According to MACE-MPA-0 (machine-learned potential), orthorhombic GeO8SnTi2 (Pmmm) (remark: doubtful: the cell and its end members may not have kept one structure) has a ΔH_mix relative to GeTiO4 (Pmmm) and SnTiO4 (Pmmm) of 13.00 meV per atom.